Calculated properties

Within HSE06 hybrid DFT, Ni2SeO (Fmmm) is found to have a volume per atom of 14 A^3/atom.

Within r2SCAN meta-GGA, PdNiCuSi (I-4m2) (on the lattice of PdNiCuGa) is found to have a bulk resistivity × MFP, directional mean of 7.989 10⁻¹⁶ Ω m², a basal-plane ρλ of 9.281 10⁻¹⁶ Ω m² and a ρλ along the c-axis of 6.248 10⁻¹⁶ Ω m².

Within DFT (PBEsol), ZrTl2Cl4IBr (Cm) (+4.5% biaxial strain parallel to (001)) (remark: without LO-TO splitting) is found to have a top zone-centre optical mode of 298 1/cm.

Within HSE06 hybrid DFT, RbAuS (P-6m2) (remark: doubtful: it includes the strain energy of another functional's geometry) is found to have a ΔHf of -0.6 eV/atom.

Mg3BeSeTeS2 (Cm) (+0.8% [010] uniaxial strain) was studied in r2SCAN meta-GGA, where its volume per atom equals 24 A^3/atom.

PbFe3Ge2 (P-6m2) (keeping the Fe3Sn2Pb lattice) was studied in AM05, where its N(E) within ~0.2 eV of EF equals 0.672 states/eV per atom, its spin polarization P close to the Fermi level equals -20.90 % and its maximum local spin moment equals 2.529 μB.

Within r²SCAN+rVV10, Re2NbTa3 (P4/mmm) is found to have a N(E) within ~0.2 eV of EF of 0.398 states/eV per atom.

IrNi3La4 (Pm) was studied in r2SCAN meta-GGA, where its ΔHf equals -0.4 eV/atom.

InPd2 (Fd-3m) (keeping the Ni2In lattice) was studied in DFT-LDA, where its N(E) within ~0.2 eV of EF equals 0.582 states/eV per atom.

PtV3Hf2 (R-3m) was studied in r²SCAN+D3(BJ), where its ΔHf equals -0.5 eV/atom.

K4SeSO6 (P3m1) was studied in r2SCAN meta-GGA (remark: without LO-TO splitting), where its top zone-centre optical mode equals 963 1/cm.

Al2ZrZn3Ir6 (Immm) (-1.5% biaxial strain parallel to (100)) was studied in DFT (PBEsol), where its N(E) within ~0.4 eV of EF equals 0.239 states/eV per atom, its strain-induced change in total energy equals 8.868 meV per atom and its mean in-plane stress σ∥ (positive = tensile) equals -7.038 GPa.